{"formula": "chalcopyrite MgGeAs₂", "xc": "strained cells' levels (r2SCAN, without spin-orbit coupling)", "electrons' deformation potential [eV]": 5.6}
{"formula": "Cu2Cd3(PO4)4", "sg": "P1", "xc": "strained cells' levels (r2SCAN, without spin-orbit coupling)", "electrons' deformation potential [eV]": 1.1}
{"formula": "chalcopyrite SnBeAs₂", "xc": "strained cells' levels (r2SCAN, without spin-orbit coupling)", "electrons' deformation potential [eV]": 1.6}
{"formula": "tetragonal GaNaTe₂", "sg": "I4/mcm", "xc": "strained cells' levels (r2SCAN, without spin-orbit coupling)", "electrons' deformation potential [eV]": 1.4}
{"formula": "tetragonal ordered Mg₀.₈Zn₀.₂Se", "sg": "I4̄", "case": "temperature: 600, bands: hse06, carriers: electrons, doping: 19", "xc": "strained cells' levels (r2SCAN, without spin-orbit coupling)", "electrons' deformation potential [eV]": 3.8}
{"formula": "ZnBeSe2", "sg": "I-42d", "xc": "strained cells' levels (r2SCAN, without spin-orbit coupling)", "electrons' deformation potential [eV]": 2.6}
{"formula": "stannite HgCu₂SiTe₄", "case": "temperature: 900, bands: hse06, carriers: electrons, doping: 19", "xc": "strained cells' levels (r2SCAN, without spin-orbit coupling)", "electrons' deformation potential [eV]": 4.5}
{"formula": "rhombohedral AlZnPS", "sg": "R3m", "xc": "strained cells' levels (r2SCAN, without spin-orbit coupling)", "electrons' deformation potential [eV]": 2.2}